With DFT (r2SCAN), we obtain for the (112) surface of Ir2NbAl (I4/mmm) a work function of 4.56 eV.